DFT results

Crystal	Method	Remark	Result
Cmcm CaAg(010) on C2/m MgV2O6(001)	r2SCAN+rVV10 with HSE06 band edges	this method failed a lab check: a barrier's change between two metals on one substrate	electron injection barrier 0.525 eV; hole injection barrier 3.46 eV
V₂C(010)/InGaSb₂(100) [zincblende (110)]	r2SCAN+rVV10 with HSE06 band edges	this method failed a lab check: a barrier's change between two metals on one substrate	electron injection barrier -0.0811 eV; hole injection barrier 0.194 eV
Sc on AlSb(001)	r2SCAN with HSE06 band edges	this method failed a lab check: a barrier's change between two contacts on one III–V crystal; this method failed a lab check: a barrier's change between two nitrides or other such compounds on Si or Ge	electron injection barrier 0.548 eV; hole injection barrier 1.02 eV
1L PdSe₂/Os(0001)	r2SCAN+rVV10 with HSE06 band edges	the sheet didn't stay whole; this method failed a lab check: a barrier's change between two contacts, against spectra	electron injection barrier 1.06 eV; hole injection barrier 1.18 eV
LaMg(100)/AgInS₂(101), coincidence cell 4	r2SCAN+rVV10 with HSE06 band edges	this method failed a lab check: a barrier's change between two metals on one substrate	electron injection barrier -0.0498 eV; hole injection barrier 1.50 eV
Nb₂AlC(0001)/Cs₂PbCl₆(111)	r2SCAN+rVV10 with HSE06 band edges	this method failed a lab check: a barrier's change between two metals on one substrate	electron injection barrier -0.467 eV; hole injection barrier 2.89 eV
YZn(110)/Ca₃SnO(110)	r2SCAN+rVV10 with HSE06 band edges	this method failed a lab check: a barrier's change between two metals on one substrate	electron injection barrier 0.581 eV; hole injection barrier -0.341 eV
Ta(110)/Ga₂Te₅(100)	r2SCAN+rVV10 with HSE06 band edges	this method failed a lab check: a barrier's change between two metals on one substrate	electron injection barrier 1.10 eV; hole injection barrier 0.394 eV
NdHg(110)/CaCd₂As₂(0001)	r2SCAN+rVV10 with HSE06 band edges	this method failed a lab check: a barrier's change between two metals on one substrate; 4f levels left out	electron injection barrier 0.587 eV; hole injection barrier 0.319 eV
TiSe₂(0001)/cubic CdS(110)	r2SCAN+rVV10 with HSE06 band edges	this method failed a lab check: a barrier's change between two metals on one substrate	electron injection barrier 0.891 eV; hole injection barrier 1.22 eV
Ta(100)/CaF₂(111), coincidence cell 2	r2SCAN+rVV10 with HSE06 band edges	this method failed a lab check: a barrier's change between two metals on one substrate	electron injection barrier 1.82 eV; hole injection barrier 7.67 eV
ScPd₃(100)/NaLuS₂(101̄4)	r2SCAN+rVV10 with HSE06 band edges	this method failed a lab check: a barrier's change between two metals on one substrate	electron injection barrier 0.976 eV; hole injection barrier 2.27 eV
P42/mnm RuO2(100) on P41212 TeO2(101)	r2SCAN+rVV10 with HSE06 band edges	this method failed a lab check: a barrier's change between two metals on one substrate	electron injection barrier 2.18 eV; hole injection barrier 1.95 eV
GaN–a-SiO₁.₄₅N₀.₃₆ interface	r2SCAN with hybrid band edges	a learned potential made the glass; this method failed a lab check: barrier for electrons	conduction band offset (SiO1.45N0.36 relative to GaN) 3.62 eV
GaP(001)/Tm interface	r2SCAN with HSE06 band edges	this method failed a lab check: a barrier's change between two contacts on one III–V crystal; this method failed a lab check: a barrier's change between two nitrides or other such compounds on Si or Ge; 4f levels left out	electron injection barrier 1.01 eV; hole injection barrier 1.22 eV
ZrS(001)/RbSmSe₂(112̄0)	r2SCAN+rVV10 with HSE06 band edges	this method failed a lab check: a barrier's change between two metals on one substrate; 4f levels left out	electron injection barrier 0.661 eV; hole injection barrier 1.85 eV
VTc(110)/Ca₂Nb₂O₇(110)	r2SCAN+rVV10 with HSE06 band edges	this method failed a lab check: a barrier's change between two metals on one substrate	electron injection barrier 0.613 eV; hole injection barrier 2.31 eV
Ag(111)/Tb₂O₂Te(103)	r2SCAN+rVV10 with HSE06 band edges	this method failed a lab check: a barrier's change between two metals on one substrate; 4f levels left out	electron injection barrier 0.726 eV; hole injection barrier 1.04 eV
Au(110)/LiTa₃O₈(110)	r2SCAN+rVV10 with HSE06 band edges	this method failed a lab check: a barrier's change between two metals on one substrate	electron injection barrier 0.981 eV; hole injection barrier 3.92 eV
HoRh(100)/Ba₃GeO(010)	r2SCAN+rVV10 with HSE06 band edges	this method failed a lab check: a barrier's change between two metals on one substrate; 4f levels left out	electron injection barrier 0.995 eV; hole injection barrier -0.414 eV
monolayer MoSe2 on Ta(110)	r2SCAN+rVV10 with HSE06 band edges	this method failed a lab check: a barrier's change between two contacts, against spectra	electron injection barrier 0.833 eV; hole injection barrier 0.972 eV
NiGe on Ga2AsSb(110)	r2SCAN with HSE06 band edges	this method failed a lab check: a barrier's change between two contacts on one III–V crystal; this method failed a lab check: a barrier's change between two nitrides or other such compounds on Si or Ge	electron injection barrier 0.143 eV; hole injection barrier 0.269 eV
Ni(110)/Cu₂CdSiTe₄(110)	r2SCAN+rVV10 with HSE06 band edges	this method failed a lab check: a barrier's change between two metals on one substrate	electron injection barrier 0.790 eV; hole injection barrier 0.350 eV
TmTl(100)/monoclinic Al₂O₃(100)	r2SCAN+rVV10 with HSE06 band edges	this method failed a lab check: a barrier's change between two metals on one substrate; 4f levels left out	electron injection barrier 1.17 eV; hole injection barrier 5.47 eV
Ni2Si on CdS(0001)	r2SCAN with HSE06 band edges	this method failed a lab check: a barrier's change between two contacts on one III–V crystal; this method failed a lab check: a barrier's change between two nitrides or other such compounds on Si or Ge	electron injection barrier -0.0642 eV; hole injection barrier 2.23 eV
SiGe(110)/V interface	r2SCAN with HSE06 band edges	-	electron injection barrier 0.613 eV; hole injection barrier 0.422 eV
Pm-3m Ba3SnO(110) on I41/a BaAu2O4(112)	r2SCAN+rVV10 with HSE06 band edges	this method failed a lab check: a barrier's change between two metals on one substrate	electron injection barrier 1.21 eV; hole injection barrier 1.80 eV
P63/mmc Ti2AlC(0001) on F-43m ZnS(110)	r2SCAN+rVV10 with HSE06 band edges	this method failed a lab check: a barrier's change between two metals on one substrate	electron injection barrier 0.735 eV; hole injection barrier 2.67 eV
1L MoSi₂N₄/Zn(101̄0)	r2SCAN+rVV10 with HSE06 band edges	this method failed a lab check: a barrier's change between two contacts, against spectra	electron injection barrier 0.605 eV; hole injection barrier 1.77 eV
Nb(111)/BaMg₂Bi₂(0001)	r2SCAN+rVV10 with HSE06 band edges	this method failed a lab check: a barrier's change between two metals on one substrate	electron injection barrier 0.0914 eV
P42/mnm IrO2(110) on Fm-3m BaTe(100)	r2SCAN+rVV10 with HSE06 band edges	this method failed a lab check: a barrier's change between two metals on one substrate	electron injection barrier 0.541 eV; hole injection barrier 1.50 eV
LaMg₃(111)/La₂SiO₅(010)	r2SCAN+rVV10 with HSE06 band edges	this method failed a lab check: a barrier's change between two metals on one substrate	electron injection barrier 1.38 eV; hole injection barrier 4.86 eV